We ran r2SCAN meta-GGA on a Ga atom (neighbours O at 1.86, 1.89, 1.91, 2.03 and 2.08 Å; nearest metal Ga at 3.03 Å; 2.99 Å from the defect) at an O vacancy (charge +2; the missing O was bonded to 3 Ga; nearest metals Ga at 1.9 Å, Ga at 2.2 Å, Ga at 2.8 Å, Ga at 3.0 Å and Ga at 3.3 Å) in amorphous InGaO_x (In/Ga = 1/5) (remark: such values missed their lab check; a learned potential made the glass; includes a lasting rearrangement of the glass) and found that its nuclear quadrupole coupling constant C_Q of ⁷¹Ga is -21.1 MHz and its asymmetry η_Q of the quadrupole coupling tensor is 0.46.
When a Ga atom (bonded to 4 O at 1.81 to 1.88 Å) in amorphous GaZnO_x (Ga/Zn = 5/1) (no defects, quench #8) is calculated with r2SCAN meta-GGA (remark: such values missed their lab check; a learned potential made the glass; the sign means little, as η is near 1), the nuclear quadrupole coupling constant C_Q of ⁷¹Ga is 9.9 MHz and the asymmetry η_Q of the quadrupole coupling tensor is 0.92.
When a Ga atom (bonded to 4 O; 3.11 Å from the defect) (the lower in coupling of 2 such) at interstitial H (charge -1; as H on metal; nearest metals In at 1.7 Å, Ga at 2.5 Å, Ga at 3.1 Å, Ga at 3.1 Å and In at 3.2 Å) in a-InGaZnO (In:Ga:Zn = 1:2:1) is calculated with HSE06 on r2SCAN geometries (remark: such values missed their lab check; a learned potential made the glass; usually not the lowest form at this charge), the nuclear quadrupole coupling constant C_Q of ⁷¹Ga is 14.6 MHz.
When a Ga atom (bonded to 4 O; 3.83 Å from the defect) at interstitial H (charge +1; as a hydroxyl; nearest metals Ga at 2.4 Å, Ga at 2.7 Å, Ga at 3.1 Å, Ga at 3.3 Å and Ga at 3.3 Å) in amorphous Ga2O3 is calculated with r2SCAN meta-GGA (remark: such values missed their lab check; a learned potential made the glass), the nuclear quadrupole coupling constant C_Q of ⁷¹Ga is -24.2 MHz and the asymmetry η_Q of the quadrupole coupling tensor is 0.70.